DFT results

When CoNi2Si6 in Immm is calculated with rSCAN, the DOS within ~0.4 eV of EF is 0.156 states/eV per atom.